Task: estimate the G0W0 from HSE06 with spin-orbit coupling result for zinc-blende BiGa (No. 216).
Answer: E_inv (G0W0, negative for inverted bands) -1.87 eV and energy margin of the class assignment at the G0W0 level 1.87 eV

Task: estimate the DFT (r2SCAN) result for AlGa2InO6 (No. 2).
Answer: ρ_calc 5.67 g/cm³, energy above the convex hull of competing phases 40 meV per atom and cohesion energy 5.17 eV/atom

Q: What does hybrid DFT (HSE06) give for orthorhombic LaO3Y (No. 62)?
A: The calculated direct band gap is 6.33 eV and the calculated E_gap with SO coupling is 6.31 eV.

Task: estimate the r²SCAN+rVV10 result for BeGeN2 (No. 33).
Answer: net magnetization 0.0 μ_B/atom

Q: What does r²SCAN, harmonic give for S6Sn5 (No. 12)?
A: The lowest Γ-point optical phonon frequency (r2SCAN, negative if imaginary) is -42 cm⁻¹, the r2SCAN maximum zone-center phonon frequency without the nonanalytic correction is 271 cm⁻¹, the ω_min at cell-doubling q-points (r2SCAN, negative if imaginary) is -43 cm⁻¹, the largest imaginary phonon frequency (r2SCAN, given as negative, 0 if none) is -43 cm⁻¹ and the highest frequency in the r²SCAN phonon dispersion is 288 cm⁻¹.

Q: What does derived from the RPA on a second structure type (on r²SCAN's orbitals) give for CdCuP (No. 216)?
A: The absolute value of ΔE_RPA relative to the ZrBeSi structure type is 58 meV per atom.

Q: What does DFT (r2SCAN) give for K2ZnH4 (Pnma)?
A: The ρ_calc is 2.16 g/cm³, the energy above the convex hull of competing phases is -51 meV per atom and the cohesion energy is 2.11 eV/atom.

Task: estimate the r²SCAN+U+rVV10 result for Cl6Mg2V (No. 12).
Answer: volume 22 Å^3/atom

As measured, BaMnS4Sn (Fdd2) has a band gap of 1.9 eV (orthorhombic).
Q: What does hybrid DFT (HSE06) give for BaMnS4Sn (No. 43)?
A: The calculated direct band gap is 3.17 eV.

Measurements on ZnTe (F-43m) find a density of 5.51 g/cm³ (300 K) and a cohesive energy of 2.4 eV per atom.
Q: What does r²SCAN+rVV10 give for ZnTe (F-43m)?
A: The ρ_calc is 5.70 g/cm³ and the cohesion energy is 2.63 eV/atom.

Q: What does DFT (r2SCAN) give for GeTi2 (No. 140)?
A: The bulk modulus is 139 GPa.

Task: estimate the derived from the RPA on formation and cohesion (on r²SCAN's orbitals) result for 312 MAX phase C2GeTi3.
Answer: negative of the RPA specific enthalpy of formation 2.141 kJ/g

Experimentally, AsGa (F-43m) has a cohesive energy of 151.7 kcal/mol (sphalerite, heat of atomization from formation and evaporation heats).
Q: What does diffusion Monte Carlo on cohesion (with LDA's fixed nodes) give for zinc-blende AsGa?
A: The cohesive energy E_coh from diffusion quantum Monte Carlo is 3.35 eV/atom.

Task: estimate the the RPA on a second structure type (on r²SCAN's orbitals) result for chalcopyrite-type GeP2Zn.
Answer: RPA relative energy of the α-NaFeO2-type phase 415 meV per atom and absolute RPA energy difference from the α-NaFeO2-type structure 415 meV per atom

Task: estimate the DFT (r2SCAN) result for BiO8P2Y (No. 119).
Answer: bulk modulus 138 GPa

Q: What does r²SCAN+U give for La3Mo14O30 (No. 1)?
A: The E_form is -2.3 eV/atom.